{"formula": "a-InGaZnO₄ (cooling rate 3 K/ps)", "case": "Ga atom (bonded to 4 O; 2.61 Å from the defect) at interstitial H (charge -1; as H on metal; nearest metals In at 1.8 Å, Ga at 2.1 Å, Ga at 2.6 Å, Ga at 2.8 Å and Ga at 2.8 Å)", "xc": "DFT-r2SCAN", "remark": "such values missed their lab check; a learned potential made the glass; usually not the lowest form at this charge; includes a lasting rearrangement of the glass", "⁷¹Ga quadrupole coupling constant (C_Q) [MHz]": 14.8, "asymmetry ηQ of the quadrupole coupling tensor": 0.75}